Computed values

neutral Ti atom in vacuum, lowest unrestricted SCF solution found by scalar-relativistic PBE0 → net number of unpaired spins 2
free pair of neutral selenium and ruthenium atoms, spin-polarized (unrestricted), lowest state found by scalar-relativistic MP2 (remark: unlike r2SCAN's) → net number of unpaired spins (1.2 Å apart) 0.00, net number of unpaired spins (1.8 Å apart) 0.00
free pair of neutral nickel and strontium atoms, spin-polarized (unrestricted), lowest state found by scalar-relativistic r2SCAN → net number of unpaired spins (0.25 Å apart) 0.00, net number of unpaired spins (0.3 Å apart) 2, net number of unpaired spins (0.35 Å apart) 2, net number of unpaired spins (0.4 Å apart) 2, net number of unpaired spins (0.45 Å apart) 2, net number of unpaired spins (0.5 Å apart) 2
an isolated pair of neutral Rb and Ru atoms, lowest electronic state found, spin-unrestricted by scalar-relativistic r2SCAN (remark: spin-contaminated, so the true ground state's may differ) → net number of unpaired spins (0.35 Å apart) 1
free pair of neutral argon and germanium atoms, spin-polarized (unrestricted), lowest state found by scalar-relativistic r2SCAN → net number of unpaired spins (1.1 Å apart) 2, net number of unpaired spins (1.2 Å apart) 2, net number of unpaired spins (1.3 Å apart) 2, net number of unpaired spins (1.4 Å apart) 2, net number of unpaired spins (1.5 Å apart) 2, net number of unpaired spins (1.6 Å apart) 2
free pair of neutral gallium and arsenic atoms, spin-polarized (unrestricted), lowest state found by scalar-relativistic LDA (remark: unlike r2SCAN's) → net number of unpaired spins (0.5 Å apart) 0.00
free pair of neutral zinc and tantalum atoms, spin-polarized (unrestricted), lowest state found by scalar-relativistic r2SCAN → net number of unpaired spins (0.8 Å apart) 3, net number of unpaired spins (0.9 Å apart) 5, net number of unpaired spins (1 Å apart) 5, net number of unpaired spins (1.1 Å apart) 5, net number of unpaired spins (1.2 Å apart) 5, net number of unpaired spins (1.3 Å apart) 5
an isolated pair of neutral Ti and V atoms, lowest electronic state found, spin-unrestricted by scalar-relativistic r2SCAN → net number of unpaired spins (0.2 Å apart) 1, net number of unpaired spins (0.25 Å apart) 1, net number of unpaired spins (0.3 Å apart) 1, net number of unpaired spins (0.35 Å apart) 1, net number of unpaired spins (0.4 Å apart) 1, net number of unpaired spins (0.45 Å apart) 1
free pair of neutral fluorine and barium atoms, spin-polarized (unrestricted), lowest state found by scalar-relativistic r2SCAN → net number of unpaired spins (0.2 Å apart) 1, net number of unpaired spins (0.25 Å apart) 1, net number of unpaired spins (0.3 Å apart) 1, net number of unpaired spins (0.35 Å apart) 3, net number of unpaired spins (0.4 Å apart) 3, net number of unpaired spins (0.45 Å apart) 3
free pair of neutral silicon and tin atoms, spin-polarized (unrestricted), lowest state found by scalar-relativistic r2SCAN → net number of unpaired spins (2.2 Å apart) 2
free pair of neutral bromine and antimony atoms, spin-polarized (unrestricted), lowest state found by scalar-relativistic r2SCAN → net number of unpaired spins (1.3 Å apart) 2, net number of unpaired spins (1.4 Å apart) 2, net number of unpaired spins (1.5 Å apart) 2, net number of unpaired spins (1.6 Å apart) 2, net number of unpaired spins (1.8 Å apart) 2, net number of unpaired spins (2 Å apart) 2
free pair of neutral magnesium and palladium atoms, spin-polarized (unrestricted), lowest state found by scalar-relativistic CCSD(T) (remark: unlike r2SCAN's) → net number of unpaired spins (0.45 Å apart) 0.00
an isolated pair of neutral Ti and Y atoms, lowest electronic state found, spin-unrestricted by scalar-relativistic Hartree-Fock (remark: unlike r2SCAN's) → net number of unpaired spins (1.5 Å apart) 5, net number of unpaired spins (1.6 Å apart) 5, net number of unpaired spins (1.8 Å apart) 5, net number of unpaired spins (2.2 Å apart) 3
free pair of neutral magnesium and rhodium atoms, spin-polarized (unrestricted), lowest state found by scalar-relativistic r2SCAN → net number of unpaired spins (2 Å apart) 1
free pair of neutral titanium and germanium atoms, spin-polarized (unrestricted), lowest state found by scalar-relativistic MP2 (remark: unlike r2SCAN's) → net number of unpaired spins (1.1 Å apart) 0.00, net number of unpaired spins (1.2 Å apart) 0.00, net number of unpaired spins (2 Å apart) 0.00
free pair of neutral iron and bromine atoms, spin-polarized (unrestricted), lowest state found by scalar-relativistic r2SCAN → net number of unpaired spins (0.25 Å apart) 1, net number of unpaired spins (0.3 Å apart) 1, net number of unpaired spins (0.35 Å apart) 3, net number of unpaired spins (0.4 Å apart) 3, net number of unpaired spins (0.45 Å apart) 3, net number of unpaired spins (0.5 Å apart) 3
free pair of neutral carbon and potassium atoms, spin-polarized (unrestricted), lowest state found by scalar-relativistic r2SCAN → net number of unpaired spins (0.8 Å apart) 1, net number of unpaired spins (0.9 Å apart) 1, net number of unpaired spins (1 Å apart) 1, net number of unpaired spins (1.1 Å apart) 1, net number of unpaired spins (1.2 Å apart) 1, net number of unpaired spins (1.3 Å apart) 1
free pair of neutral bromine and krypton atoms, spin-polarized (unrestricted), lowest state found by scalar-relativistic r2SCAN → net number of unpaired spins (0.3 Å apart) 1, net number of unpaired spins (0.35 Å apart) 1, net number of unpaired spins (0.4 Å apart) 3, net number of unpaired spins (0.45 Å apart) 1, net number of unpaired spins (0.5 Å apart) 1, net number of unpaired spins (0.6 Å apart) 3
an isolated pair of neutral Ca and Sc atoms, lowest electronic state found, spin-unrestricted by scalar-relativistic r2SCAN → net number of unpaired spins (1.8 Å apart) 3, net number of unpaired spins (2 Å apart) 3, net number of unpaired spins (2.2 Å apart) 3, net number of unpaired spins (2.4 Å apart) 3
free pair of neutral yttrium and iodine atoms, spin-polarized (unrestricted), lowest state found by scalar-relativistic CCSD(T) (remark: unlike r2SCAN's) → net number of unpaired spins (1.5 Å apart) 2, net number of unpaired spins (1.6 Å apart) 0.00
an isolated pair of neutral Si and S atoms, lowest electronic state found, spin-unrestricted by scalar-relativistic r2SCAN → net number of unpaired spins (0.125 Å apart) 0.00, net number of unpaired spins (0.15 Å apart) 0.00, net number of unpaired spins (0.2 Å apart) 0.00, net number of unpaired spins (0.25 Å apart) 0.00, net number of unpaired spins (0.3 Å apart) 2, net number of unpaired spins (0.35 Å apart) 2
free pair of neutral selenium and indium atoms, spin-polarized (unrestricted), lowest state found by scalar-relativistic LDA (remark: unlike r2SCAN's) → net number of unpaired spins (0.6 Å apart) 1
an isolated pair of neutral Cd and Tl atoms, lowest electronic state found, spin-unrestricted by scalar-relativistic r2SCAN → net number of unpaired spins (1.5 Å apart) 3, net number of unpaired spins (1.6 Å apart) 1, net number of unpaired spins (1.8 Å apart) 1, net number of unpaired spins (2 Å apart) 1, net number of unpaired spins (2.2 Å apart) 1, net number of unpaired spins (2.4 Å apart) 1
an isolated pair of neutral S and Pd atoms, lowest electronic state found, spin-unrestricted by scalar-relativistic Hartree-Fock (remark: unlike r2SCAN's) → net number of unpaired spins (0.8 Å apart) 2